{"formula": "NbWS3Se", "case": "ultrathin sheet", "xc": "DFT-HSE06", "remark": "doubtful", "work function φ [eV]": 6.1}